Simulation summary

ordered Ta0.5Nb0.5P (space group Imm2, orthorhombic) | DFT (LDA) | energy of formation -1.1 eV/atom
Li2 Nb1 Sb1 Se6 (space group R-3, rhombohedral) | DFT-PBEsol | energy of formation -0.5 eV/atom
Fe1 H6 Mg1 Sr1 (space group F-43m, cubic) | DFT-PBEsol | energy of formation -0.4 eV/atom
As1 Au1 Cl1 In1 (space group P3m1, trigonal) | PBE+D3(BJ) | energy of formation -0.1 eV/atom
B2 H8 Mg1 (space group P-3m1, trigonal) | DFT-PBEsol (remark: doubtful: it includes the strain energy of another functional's geometry) | energy of formation -0.1 eV/atom
Co1 Te2 Zn1 (space group R-3m, rhombohedral) | DFT-PBEsol | energy of formation -0.1 eV/atom
ordered HgS0.5Te0.5 (space group Pmmn, orthorhombic) | DFT (LDA) | energy of formation -0.2 eV/atom
Ge1 Se2 Zn1 (space group R-3m, rhombohedral) | DFT-PBE | energy of formation -0.3 eV/atom
Nb2 O9 Pb3 Sr1 (space group P-3m1, trigonal) | MACE-MPA-0 (machine-learned potential) | energy of formation -2.2 eV/atom
Cu2 In2 S3 Se1 (space group C2, monoclinic) | DFT-PBEsol | energy of formation -0.5 eV/atom
ordered ZnS0.8Se0.2 (space group R3m, rhombohedral) | WC (remark: doubtful: it includes the strain energy of another functional's geometry) | energy of formation -0.8 eV/atom
C1 Si1 (space group Cm, monoclinic) | DFT-r2SCAN | energy of formation 0.2 eV/atom; vs expt.: C1 Si1 (phase not stated): formation enthalpy -65.3 kJ/mol (298 K)
Ag1 Co3 (space group Pmmm, orthorhombic) | DFT-PBEsol | energy of formation 0.3 eV/atom
ordered Sn1.5Ge1.5N4 (space group Pm, monoclinic) | PET-OMat-S (machine-learned potential) (remark: doubtful: the cell isn't fully relaxed) | energy of formation 0.2 eV/atom
Co2 Ni1 S2 Sn2 (space group C2/m, monoclinic) | DFT (LDA) (remark: doubtful: it includes the strain energy of another functional's geometry) | energy of formation -0.5 eV/atom
YLuO3 (space group R32) | DFT-PBEsol | energy of formation -3.6 eV/atom
Mn2 O5 Sc1 (space group Cmcm, orthorhombic) | PBE+U | energy of formation -2.5 eV/atom
CuInSe2, sheet | SCAN | energy of formation -0.3 eV/atom
Ba1 O6 Pb1 Sn2 (space group P4/nbm, tetragonal) | SevenNet-0 (machine-learned potential) | energy of formation -1.8 eV/atom
Sc2AlAs3 (space group P-6m2) | DFT-r2SCAN (remark: doubtful: it includes the strain energy of another functional's geometry) | energy of formation -1.0 eV/atom
Mn1 O4 Se1 (space group Cmcm, orthorhombic) | r2SCAN+rVV10 (remark: doubtful: it includes the strain energy of another functional's geometry) | energy of formation -1.3 eV/atom
Fe4Ni (space group R-3m) | DFT-PBEsol (remark: doubtful: it includes the strain energy of another functional's geometry) | energy of formation 0.1 eV/atom
Fe1 Si1 (space group Fm-3m, cubic) | MACE-MPA-0 (machine-learned potential) (remark: not the ground state) | energy of formation 0.2 eV/atom; vs expt.: Fe1 Si1 (P213): formation enthalpy -80.3 kJ/mol (298 K)
GeBiSb3S7 (space group P3m1) | DFT (LDA) | energy of formation -0.3 eV/atom
Co3 Ir2 Si10 (space group R-3m, rhombohedral) | DFT-PBEsol | energy of formation -0.6 eV/atom
ScSb3Se3Te3 (space group Cm) | PBE+D3(BJ) | energy of formation -0.5 eV/atom
Ge2 O6 Ti1 (space group C2, monoclinic) | SevenNet-l3i5 (machine-learned potential) | energy of formation -2.1 eV/atom
InAuCu (space group Imma) | DFT (LDA) | energy of formation 0.0 eV/atom
Ta2Nb4C3 (space group C2/m), C2/m order with 50% unlike pairs | DFT-PBE | energy of formation -0.6 eV/atom
Ag1 F6 Pd1 Rb2 (space group Fm-3m, cubic) | r2SCAN+SOC (remark: doubtful: it includes the strain energy of another functional's geometry) | energy of formation -2.1 eV/atom
Si4 Ti3 W1 (space group Pm, monoclinic) | DFT-r2SCAN (remark: doubtful: it includes the strain energy of another functional's geometry) | energy of formation -0.6 eV/atom
ordered Mg0.5Zn0.5O (space group P3m1, trigonal), ordered P3m1 structure with 33% unlike-atom pairs | vdW-DF-C09 (remark: doubtful: it includes the strain energy of another functional's geometry) | energy of formation -2.2 eV/atom